{"compound": "adsorbate-free Cu2O(111)", "system": "ordered monolayer of the phosphonic acid C6H2F5O3P (R-PO(OH)2 → RPO3H* + H*, R = pentafluorophenyl, H* on a surface anion), 3.23 molecules per nm², 2 per cell", "method": "r2SCAN+rVV10 on rev-vdW-DF2 geometries", "remark": "this kind of calculation missed its lab check; such changes were mostly too negative; a non-stoichiometric surface may be more stable; includes a rearrangement of the surface", "change in work function on coating (the step in the vacuum level, with no band bending) [eV]": 0.56}
{"compound": "unmodified cobalt (0001)", "system": "ordered monolayer of the thiol C11H24OS (R-SH → RS* + ½ H2, R = 11-hydroxyundecyl), 5.44 molecules per nm², 2 per cell", "method": "BEEF-vdW on rev-vdW-DF2 geometries", "remark": "this kind of calculation missed its lab check; such changes were mostly too negative", "change in work function on coating [eV]": -1.74}
{"compound": "unmodified copper (100)", "system": "ordered monolayer of the thiol C18H38S (R-SH → RS* + ½ H2, R = octadecyl), 5.26 molecules per nm², 2 per cell", "method": "r2SCAN+rVV10 on rev-vdW-DF2 geometries", "remark": "this kind of calculation missed its lab check; without the metal adatoms that real thiolates bind; such changes were mostly too negative", "change in work function on coating [eV]": -1.87}
{"compound": "bare Mo(110)", "system": "ordered monolayer of the carboxylic acid C12H24O3 (R-COOH → RCOO* + ½ H2, R = 11-hydroxyundecyl), 3.58 molecules per nm², 1 per cell", "method": "BEEF-vdW on rev-vdW-DF2 geometries", "remark": "this kind of calculation missed its lab check; such changes were mostly too negative; a carboxylate has bent over, and binds through its carbon too", "change in work function on coating [eV]": -0.63}
{"compound": "clean alpha-Al2O3 (0001)", "system": "ordered monolayer of the thiol C11H24S (R-SH → RS* + H*, R = undecyl, H* on a surface anion), 2.56 molecules per nm², 1 per cell", "method": "r2SCAN+rVV10 on rev-vdW-DF2 geometries", "remark": "this kind of calculation missed its lab check; such changes were mostly too negative", "change in work function on coating (the step in the vacuum level, with no band bending) [eV]": 0.30}
{"compound": "clean (001) surface of monoclinic HfO2", "system": "ordered monolayer of the amine C10H6F17N (R-NH2 → RNH2*, R = 1H,1H,2H,2H-perfluorodecyl), 2.53 molecules per nm², 2 per cell", "method": "optB88-vdW on rev-vdW-DF2 geometries", "remark": "this kind of calculation missed its lab check; such changes were mostly too negative; includes a rearrangement of the surface", "change in work function on coating (the step in the vacuum level, with no band bending) [eV]": -0.76}
{"compound": "low-cristobalite SiO2(101) with single (non-geminal) silanols at an areal density of 4.9 nm⁻²", "system": "ordered monolayer of the silanetriol C4H12O3Si (O-H* + R-Si(OH)3 → O-Si(OH)2R* + H2O, R = butyl), 4.9 molecules per nm², 2 per cell", "method": "rev-vdW-DF2", "remark": "this kind of calculation missed its lab check; such changes were mostly too negative; the silanes aren't cross-linked", "change in work function on coating (the step in the vacuum level, with no band bending) [eV]": -0.16}
{"compound": "clean (001) surface of monoclinic WO3", "system": "ordered monolayer of the carboxylic acid C13H10O2 (R-COOH → RCOO* + H*, R = biphenyl-4-yl, H* on a surface anion), 3.69 molecules per nm², 2 per cell", "method": "BEEF-vdW on rev-vdW-DF2 geometries", "remark": "this kind of calculation missed its lab check; such changes were mostly too negative; protons moved, so the layer isn't quite the equation's product", "change in work function on coating (the step in the vacuum level, with no band bending) [eV]": -2.29}
{"compound": "unmodified ruthenium (0001)", "system": "ordered monolayer of the thiol C7H8S (R-SH → RS* + ½ H2, R = benzyl), 3.17 molecules per nm², 1 per cell", "method": "BEEF-vdW on rev-vdW-DF2 geometries", "remark": "this kind of calculation missed its lab check; such changes were mostly too negative", "change in work function on coating [eV]": -1.62}
{"compound": "unmodified gold (111)", "system": "ordered monolayer of the thiol C12H10S (R-SH → RS* + ½ H2, R = biphenyl-4-yl), 3.92 molecules per nm², 2 per cell", "method": "BEEF-vdW on rev-vdW-DF2 geometries", "remark": "this kind of calculation missed its lab check; without the metal adatoms that real thiolates bind; such changes were mostly too negative; without the herringbone reconstruction", "change in work function on coating [eV]": -1.14}
{"compound": "(111)-oriented silicon passivated with one hydrogen atom on each topmost atom", "system": "ordered monolayer of the alkene C10H20 (Si-H* + R-CH=CH2 → Si-CH2CH2R*, R = octyl), 3.13 molecules per nm², 2 per cell", "method": "rev-vdW-DF2", "remark": "this kind of calculation missed its lab check; such changes were mostly too negative", "change in work function on coating (the step in the vacuum level, with no band bending) [eV]": -0.68}
{"compound": "bare TiN(100)", "system": "ordered monolayer of the amine C8H19N (R-NH2 → RNH2*, R = octyl), 4.48 molecules per nm², 2 per cell", "method": "rev-vdW-DF2", "remark": "this kind of calculation missed its lab check; such changes were mostly too negative", "change in work function on coating [eV]": -1.55}
{"compound": "bare monoclinic ZrO2(-111)", "system": "ordered monolayer of the carboxylic acid C5H10O2 (R-COOH → RCOO* + H*, R = butyl, H* on a surface anion), 2.25 molecules per nm², 1 per cell", "method": "optB88-vdW on rev-vdW-DF2 geometries", "remark": "this kind of calculation missed its lab check; such changes were mostly too negative", "change in work function on coating (the step in the vacuum level, with no band bending) [eV]": -1.38}
{"compound": "bare anatase TiO2(101)", "system": "ordered monolayer of the amine C6H7N (R-NH2 → RNH2*, R = phenyl), 3.45 molecules per nm², 2 per cell", "method": "BEEF-vdW on rev-vdW-DF2 geometries", "remark": "this kind of calculation missed its lab check; such changes were mostly too negative", "change in work function on coating (the step in the vacuum level, with no band bending) [eV]": -1.74}
{"compound": "unmodified silver (111)", "system": "ordered monolayer of the phosphonic acid C4H11O3P (R-PO(OH)2 → RPO3H* + ½ H2, R = butyl), 4.63 molecules per nm², 1 per cell", "method": "r2SCAN+rVV10 on rev-vdW-DF2 geometries", "remark": "this kind of calculation missed its lab check; such changes were mostly too negative", "change in work function on coating [eV]": -0.71}
{"compound": "unmodified tungsten (110)", "system": "ordered monolayer of the phosphonic acid C10H6F17O3P (R-PO(OH)2 → RPO3H* + ½ H2, R = 1H,1H,2H,2H-perfluorodecyl), 2.83 molecules per nm², 1 per cell", "method": "BEEF-vdW on rev-vdW-DF2 geometries", "remark": "this kind of calculation missed its lab check; such changes were mostly too negative", "change in work function on coating [eV]": -1.68}